Computed values

Task: estimate the HSE06-D3(BJ)//r2SCAN+rVV10 with a CCSD(T) cluster correction result for the etch step (*O)SiF3 + CH3F(g) → *OCH3 + SiF4(g) (CH3F breaking the last Si-O back bond; once the site has reacted with 1 HF) on amorphous SiO2 with a surface F coverage of 4.1 nm⁻² (Si site, reactant r(Si-F) = 1.56, 1.57, 1.57 Å and r(Si-O) = 1.61 Å, rupture of the 1.61 Å bond, A_cell = 1.45 nm²) (remark: r2SCAN+rVV10 missed its lab check on barriers; one patch of a glass that a learned potential made; one site of one small amorphous model; the surface is metastable, as it has a lower form).
Answer: reaction barrier measured from the adsorbed initial state 2.54 eV, E(TS) − E(separated reactants) 2.39 eV, ΔE‡_rev (adsorbed products → TS) 2.83 eV and overall barrier height (greatest energy of any state above any preceding one, desorption steps included) 2.54 eV

Task: estimate the rev-vdW-DF2//r2SCAN+rVV10 result for the reaction SiH4(g) + Cl* → H* + SiH3Cl(g) (exchange with a surface group; the two bonds swap partners) at a surface Si atom on chlorine-terminated Si(001)-2×1 surface (2.36 nm² supercell) (remark: not checked against measurements).
Answer: activation energy with respect to the adsorbed reactant 1.49 eV, apparent activation energy (TS relative to the separated reactants) 1.36 eV and ΔE‡_rev (adsorbed products) 1.25 eV

Task: estimate the rev-vdW-DF2//r2SCAN+rVV10 result for the etch step (*N)2(*NH)Si(SH) + HF(g) → (*N)2(*NH)SiF + H2S(g) (HF replacing SH) on β-Si3N4(0001) with 6.0 × 10¹⁴ NH2/cm² and 6.0 × 10¹⁴ NH/cm² (cell area 1.50 nm²) (remark: r2SCAN+rVV10 missed its lab check on barriers).
Answer: reaction barrier measured from the adsorbed initial state 1.70 eV, E(TS) − E(separated reactants) 1.24 eV and ΔE‡_rev (adsorbed products → TS) 2.34 eV

Q: What does rev-vdW-DF2//r2SCAN+rVV10 give for the reaction Ru(EtCp)2 → C14H17Ru* + H* (by C-H scission; Ru(EtCp)2 = bis(ethylcyclopentadienyl)ruthenium) on bare WC(0001), ending in W (0.88 nm² cell) (remark: r2SCAN+rVV10 missed its lab check on barriers; crowded by its periodic images; the adsorbed molecule has a nearly broken bond)?
A: The energy barrier with respect to the adsorbed state is 0.55 eV.

Q: What does ωB97M-V//r2SCAN+rVV10 with a CCSD(T) cluster correction give for the reaction SiHCl(g) + H* → SiH2Cl* (insertion in a surface bond) at a surface C atom at a step's edge on hydrogen-terminated 4H-SiC (0001) with bilayer-height steps (2.62 nm² supercell) (remark: not checked against measurements)?
A: The activation energy with respect to the adsorbed reactant is 1.62 eV, the apparent activation energy (TS relative to the separated reactants) is 1.09 eV and the activation energy for the back reaction is 2.98 eV.

Task: estimate the RPBE//r2SCAN+rVV10 result for the reaction O-H* + O-SiH2Cl* → (O)2SiH2* + HCl (later ligand exchange; following O-H* + SiH2Cl2 → O-SiH2Cl* + HCl; the grafted Si is bonded to one O of the surface) on hydroxylated α-Al2O3(0001), with 15.3 bridging OH per nm² (1.37 nm² cell) (remark: r2SCAN+rVV10 missed its lab check on barriers).
Answer: activation energy barrier (E_a) 0.62 eV, ΔE‡_rev (referenced to an intermediate) 0.15 eV and overall kinetic barrier for reaction and desorption (largest cumulative climb between any state and a later one) 0.62 eV

Task: estimate the optB88-vdW//r2SCAN+rVV10 result for the reaction OctPO3H2 → C8H18O3P* + H* (by O-H scission; OctPO3H2 = octylphosphonic acid) on bare Ru(0001) (1.57 nm² cell) (remark: r2SCAN+rVV10 missed its lab check on barriers; crowded by its periodic images).
Answer: energy barrier with respect to the adsorbed state 0.36 eV and apparent barrier (transition state vs. separated reactants) -1.70 eV

Q: What does r2SCAN+rVV10 give for the reaction Si-N + HBr → Si-Br + H-N of one molecule with one Si-N bond in hydrogenated amorphous SiCN with 39 atomic percent hydrogen (simulated as Si36N22C28H54) (at one 1.76 Å bond chosen for a low-energy saddle point, where the attacked Si has 1 H, 1 N and 2 C neighbours and the leaving N has 3 Si, its other bonds lying at 112° and 128° to this one) (remark: barely checked against measurements; the glass is a bond-switching model; probably about 0.2 eV too low, to judge by coupled cluster on molecules; the molecule is no longer intact at the start; a higher saddle may lie on the way)?
A: The transition-state energy above the molecule's lowest state beside the bond is 0.77 eV.

Q: What does rev-vdW-DF2//r2SCAN+rVV10 give for the reaction SiHCl2* → SiHCl* + Cl* (decomposition of an adsorbed fragment; the group's Cl moves to a surface Ge atom that is three or more bonds from its site, and its Si atom bonds to a surface Ge atom that is two bonds from its site) at the two atoms of one dimer (Ge-SiHCl2 and Ge-H) on Ge monolayer on Si(001)-(2×1), bare except at the reaction site (2.36 nm² supercell) (remark: r2SCAN+rVV10 missed its lab check on barriers; a state with two lone dangling bonds may have a lower, spin-polarized form)?
A: The activation energy barrier (E_a) is 0.79 eV and the activation energy for the back reaction is 0.23 eV.

Task: estimate the RPBE//r2SCAN+rVV10 result for the reaction Cl* + H* → HCl(g) (recombinative desorption) at the two atoms of one dimer (Si-Cl and Si-H) on otherwise clean Si0.25Ge0.75(001)-(2×1) (2.51 nm² supercell) (remark: r2SCAN+rVV10 missed its lab check on barriers; a lower path may exist; no saddle was found; one random arrangement of the alloy).
Answer: activation energy barrier (E_a) 2.24 eV

Q: What does RPBE//r2SCAN+rVV10 give for the etch step Cl2(g) → Cl (held as an anion, near the surface but with no covalent bond to it) + Cl (on 1 S) (Cl2 breaking its Cl-Cl bond) on monolayer WS2 (1.39 nm² cell) (remark: not checked against measurements)?
A: The reaction barrier with respect to the adsorbed reactant is 1.76 eV, the energy of the transition state relative to the isolated reactants is 1.80 eV, the energy barrier for the back reaction is 0.01 eV and the overall energy barrier (largest energy rise from any state to any later state) is 1.80 eV.

Task: estimate the RPBE//r2SCAN+rVV10 result for the etch step (*Ge)GeF3 + HCl(g) → *GeH + GeClF3(g) (HCl breaking the last Ge-Ge back bond; once the site has reacted with 2 HF) on (100) germanium with a 2×1 dimer reconstruction and every dimer atom singly H-terminated (cell area 1.28 nm²) (remark: r2SCAN+rVV10 missed its lab check on barriers; other bonds change too).
Answer: reaction barrier measured from the adsorbed initial state 1.93 eV and E(TS) − E(separated reactants) 1.94 eV

Q: What does HSE06-D3(BJ)//r2SCAN+rVV10 give for the ligand transfer F* + BCl3 → Cl* + BFCl2, which hands Cl to a top Ca atom (originally bonded to 7 F) on CaF2(111) surface (1.52 nm² supercell) (remark: r2SCAN+rVV10 missed its lab check on barriers; a lower path may exist; the saddle may be that of another motion)?
A: The reaction barrier with respect to the adsorbed reactant is 0.31 eV, the energy of the transition state relative to the isolated reactants is -1.15 eV, the barrier for the reverse step, starting from the adsorbed products is 0.07 eV and the overall barrier height with desorption, max(E_j − E_i) for state j after state i is 0.59 eV.

Q: What does r2SCAN+rVV10 give for the ligand transfer F* + SiHCl(CH3)2 → Cl* + SiHF(CH3)2, which hands Cl to a top Hf atom (originally bonded to 6 F) on amorphous HfF4 (1.39 nm² supercell) (remark: this method missed its lab check on barriers; one site of one small amorphous model)?
A: The reaction barrier with respect to the adsorbed reactant is 0.62 eV, the energy of the transition state relative to the isolated reactants is -0.26 eV, the barrier for the reverse step, starting from the adsorbed products is 0.81 eV and the overall barrier height with desorption, max(E_j − E_i) for state j after state i is 0.86 eV.

Task: estimate the r2SCAN+rVV10 result for the reaction N-H* + Ru(dmpd)2 → N-Ru(dmpd)* + Hdmpd (Ru(dmpd)2 = bis(2,4-dimethylpentadienyl)ruthenium) on AlN(0001) with 3/4 ML NH2 and 1/4 ML NH3 on the top-layer Al atoms (surface cell area 1.00 nm²) (remark: this method missed its lab check on barriers; a lower path may exist; the polar slab has an unscreened field).
Answer: energy barrier with respect to the adsorbed state 2.68 eV and apparent barrier (transition state vs. separated reactants) 1.95 eV

Q: What does r2SCAN on r2SCAN+rVV10 geometries give for the reaction Si-O + H2O → Si-OH + H-O of one molecule with one Si-O bond in amorphous SiOₓ with x = 1.75 (modelled as Si40O70) (at the bond with the lowest transition state found) (remark: barely checked against measurements; the glass is a bond-switching model; probably about 0.2 eV too low, to judge by coupled cluster on molecules)?
A: The transition-state energy above the molecule's lowest state beside the bond is 0.82 eV.